Calculated properties

Al7In5S18(1 -1 1) in P1 by DFT-r2SCAN -> surface energy 0.5 J/m2
Gd2KH2S2 in P63/mmc by DFT-r2SCAN -> shear modulus 33 GPa, Young's modulus 82 GPa
Al2Zr3Si in Fddd by DFT-r2SCAN -> magnetic moment 0.0 μB/atom
Ni4ScThLa2 in Pmm2 by DFT-r2SCAN -> density 7.80 g/cm³, energy above competing phases 23 meV/atom, cohesive energy 4.90 eV/atom, states at Fermi level 0.78 per eV per atom
Re2WNiZn2O14 in P-31c by r2SCAN+rVV10 -> bulk modulus 63 GPa
CuTa3Hf4C8 in R-3m, spin polarization neglected by DFT-r2SCAN -> density 12.56 g/cm³, cohesive energy 7.71 eV/atom, states at Fermi level 0.389 per eV per atom
monoclinic Cu2SiS3 by DFT-r2SCAN -> bulk modulus 89 GPa
IrAsTe in P213 by DFT-HSE06 -> calculated least direct gap 2.00 eV
Au2Ir3Ta in P-3m1 by DFT-r2SCAN -> shear modulus 88.5 GPa, Young's modulus 237 GPa
SnCo6Sc12 in Im-3 by DFT-r2SCAN -> largest atomic moment 0.70 μB, magnetisation 0.01 T, size of the spin polarisation at Fermi level 15 %, lead of parallel spins over the best other order 6 meV per magnetic atom
Ir4TaSi in P21/m by DFT-r2SCAN -> formation energy -0.6 eV/atom
HfB2O5(1 0 -2) in P21/c by DFT-PBEsol -> surface energy 1.2 J/m2
RuO2 in Pnma, (013) surface by r2SCAN+rVV10 -> work function 5.8 eV [measured: RuO2 (tetragonal, P42/mnm): work function = 5.2 eV]
NiPt3 in R-3m, (0001) surface by learned potential, on a structure that it relaxed and DFT didn't -> adsorption energy of H by a learned potential, on a structure that it relaxed and DFT didn't -0.15 eV, adsorption energy of O by a learned potential, on a structure that it relaxed and DFT didn't 2.20 eV, adsorption energy of H less that of O by a learned potential, on a structure that it relaxed and DFT didn't -2.35 eV
HfP2S6 in R3 by r2SCAN+rVV10 -> formation energy -0.8 eV/atom
Nb3CsO6 in R-3 by DFT-r2SCAN -> bulk modulus 80 GPa